formula; symmetry; functional; calculated band gap [eV]
SrSnSO6; P312; HSE06 hybrid DFT; 4.82
BeCu2BrCl3; Cm; HSE06 hybrid DFT; 3.85